Simulation summary

DFT (r2SCAN) predicts that hexagonal AuLa3GeS7 [P63] has a nearest-neighbour bond length d(Ge–S) of 2.19 Å, a nearest-neighbour bond length d(Au–S) of 2.43 Å and a nearest-neighbour bond length d(La–S) of 2.93 Å. r2SCAN+rVV10 gives hexagonal PmCl3 (promethium chloride) [P63/mmc] a nearest-neighbour bond length d(Pm–Cl) of 2.74 Å. DFT (r2SCAN) predicts that tetragonal CaFeRhAs2 (calcium iron rhodium arsenide) [I-4m2] has a nearest-neighbour bond length d(Fe–As) of 2.42 Å, a nearest-neighbour bond length d(Rh–As) of 2.42 Å and a nearest-neighbour bond length d(Ca–As) of 3.24 Å. DFT (r2SCAN) predicts that orthorhombic TiCdGdSbO7 [Imma] has a nearest-neighbour bond length d(Ti–O) of 1.94 Å, a nearest-neighbour bond length d(Sb–O) of 1.96 Å, a nearest-neighbour bond length d(Cd–O) of 2.19 Å and a nearest-neighbour bond length d(Gd–O) of 2.25 Å.